DFT results

compound & space group & method & result \\
\hline
Mg-W-Pd compound Mg$_{3}$WPd$_{12}$ & P4/mmm & r²SCAN & W 5d PDOS per atom integrated over occupied states 4.7; occupied W 5d band center relative to the Fermi level -3.53 eV; Pd 4d PDOS per atom integrated over occupied states 9.4; occupied Pd 4d band center relative to the Fermi level -2.80 eV \\
cesium uranium molybdenum oxide Cs$_{2}$U$_{3}$MoO$_{12}$ & R-3m & r²SCAN+U & Cs 5p PDOS per atom integrated over occupied states 6.0; cesium 5p band centre (filled states only, valence band top at zero) -8.14 eV; U 6d PDOS per atom integrated over occupied states 1.7; uranium 6d band centre (filled states only, valence band top at zero) -4.59 eV; U 5f PDOS per atom integrated over occupied states 2.4; uranium 5f band centre (filled states only, valence band top at zero) -3.27 eV \\
BaZn(CO$_{3}$)F$_{2}$ & P6$_{3}$/m & r²SCAN & O 2p PDOS per atom integrated over occupied states 4.9; oxygen 2p band centre (filled states only, valence band top at zero) -3.21 eV; F 2p PDOS per atom integrated over occupied states 5.8; fluorine 2p band centre (filled states only, valence band top at zero) -2.22 eV \\
lanthanum beryllium aluminum sulfide La$_{3}$BeAlS$_{7}$ & P6$_{3}$ & r²SCAN & La 5d PDOS per atom integrated over occupied states 1.7; La 4f PDOS per atom integrated over occupied states 0.2; lanthanum 4f band centre (filled states only, valence band top at zero) -1.37 eV; Al 3p PDOS per atom integrated over occupied states 1.7; S 3p PDOS per atom integrated over occupied states 4.7; sulfur 3p band centre (filled states only, valence band top at zero) -2.03 eV \\
C$_{13}$H$_{14}$N$_{4}$S & Pc & r²SCAN+rVV10 & C 2p PDOS per atom integrated over occupied states 2.7; carbon 2p band centre (filled states only, valence band top at zero) -5.39 eV; H 1s PDOS per atom integrated over occupied states 0.7; hydrogen 1s band centre (filled states only, valence band top at zero) -6.16 eV; N 2p PDOS per atom integrated over occupied states 3.5; nitrogen 2p band centre (filled states only, valence band top at zero) -4.66 eV \\
C6H6Cl2CuN4 & P21 & r²SCAN+rVV10 & Cu 3d PDOS per atom integrated over occupied states 9.3; copper 3d band centre (filled states only, valence band top at zero) -2.26 eV; C 2p PDOS per atom integrated over occupied states 2.6; carbon 2p band centre (filled states only, valence band top at zero) -5.63 eV; N 2p PDOS per atom integrated over occupied states 3.6; nitrogen 2p band centre (filled states only, valence band top at zero) -5.96 eV \\
La-Pd-Ag compound La$_{3}$PdAg & P-1 & r²SCAN & La 5d PDOS per atom integrated over occupied states 2.2; occupied La 5d band center relative to the Fermi level -1.45 eV; La 4f PDOS per atom integrated over occupied states 0.1; occupied La 4f band center relative to the Fermi level -1.60 eV; Pd 4d PDOS per atom integrated over occupied states 9.1; occupied Pd 4d band center relative to the Fermi level -3.59 eV \\
NaSc(BH4)4 & Cmcm & r²SCAN & Sc 3d PDOS per atom integrated over occupied states 1.6; scandium 3d band centre (filled states only, valence band top at zero) -1.73 eV; B 2p PDOS per atom integrated over occupied states 2.8; boron 2p band centre (filled states only, valence band top at zero) -1.17 eV; H 1s PDOS per atom integrated over occupied states 1.0; hydrogen 1s band centre (filled states only, valence band top at zero) -2.39 eV \\